| Crystal | System | Method | Remark | Result |
|---|---|---|---|---|
| amorphous SiO$_2$ surface bearing 4.1 OH per square nanometre | etch step (*O)2SiF(OH) + H2O(g) → (*O)SiF(OH)2 + *OH (H2O breaking the Si-O back bond), starting geometry around one Si atom: Si-F bond of 1.59 Å, Si-O bonds of 1.59, 1.61 and 1.63 Å, in a cell of 1.45 nm² | rev-vdW-DF2//r2SCAN+rVV10 | not checked against measurements; one patch of a glass that a learned potential made; one site of one small amorphous model; the reference surface relaxed to a lower form; the surface is metastable, as it has a lower form | adsorption energy before reaction (negative if bound) -0.73 eV; reaction energy (from the separated reactants to the product) -0.06 eV; reaction energy (from the separated reactants to the product, at the best site found) -0.54 eV |
| a shorted capacitor of polar (Pca21) Hf0.5Zr0.5O2 (001) between LaO-ended LaNiO3(001) electrodes | 8 cation planes thick, ordered alloy, cubic perovskite LaNiO3 strained to fit the film, abrupt single-domain model, polarization counted from cubic fluorite, at the interface that the polarization points toward | r2SCAN+rVV10 | not checked against measurements; the electrode is strained by up to 6.2%; an electrode reconstructed | distance from the film's outermost cations to the electrode's first plane 1.92 Å; buckling of the electrode's first plane 1.39 Å; Bader charge of the nearer half of the electrode -1.62 e/nm²; mean Bader charge of the film's outermost O -1.35 e; greatest height of the film's O beyond its outermost cations 0.88 Å |
| 33.3° [111] asymmetric tilt grain boundary ($\bar{1}$ 7 $\bar{6}$)/($\bar{2}$ 3 $\bar{1}$) in fcc Rh | - | RPBE | not checked against measurements | grain boundary energy 1.47 J/m² |
| CH$_3$C/Cu(111) | 0.9 nm² surface supercell | rev-vdW-DF2 | - | work function (1.1 per nm²) 4.63 eV; mean Bader charge per adsorbate (1.1 per nm²) -0.40 e; work function (2.2 per nm²) 4.34 eV; mean Bader charge per adsorbate (2.2 per nm²) -0.42 e; work function (3.3 per nm²) 4.11 eV; mean Bader charge per adsorbate (3.3 per nm²) -0.44 e |
| CO adsorbed on bare Mo(110) | coverage 0.89 per nm², intact | vdW-DF2 | the same calculation in r2SCAN+rVV10 missed its lab check | adsorption energy (negative if bound) -1.30 eV |
| the gas-phase dissociative electron attachment e⁻ + SiCl(OMe) → Si(OMe)⁻ + Cl | - | B2GP-PLYP-D3(BJ)//ωB97X-D3(BJ) | not checked against measurements | thermochemical threshold energy at 0 K 4.20 eV |
| fluorine substituting for oxygen in amorphous Ga$_2$O$_3$ | at the position of a host O atom formerly bound to Ga (1.85 Å), Ga (1.85 Å) and Ga (1.96 Å) | r2SCAN meta-GGA | a learned potential made the glass; not checked against measurements; one site in one model; the ion has left its site, so it's more like an interstitial near a neutral vacancy | transition level below conduction band (+1/-1) -0.19 eV |
| amorphous InGaZnO4 (cooled at 270 K/ps) | O atom (bonded to 2 In and 1 Ga; 3.66 Å from the defect) at an O vacancy (charge 0; the missing O was bonded to 2 In and 1 Ga; nearest metals In at 1.7 Å, In at 1.8 Å, Ga at 2.4 Å, Ga at 3.5 Å and In at 3.7 Å) | r2SCAN meta-GGA | not checked against measurements; a learned potential made the glass; includes a lasting rearrangement of the glass; with the core hole its sign may differ | initial-state O 1s binding-energy shift (relative to its element's mean in the defect-free film) -0.13 eV; initial-state O 1s binding-energy shift (relative to the same atom without the defect) -0.02 eV |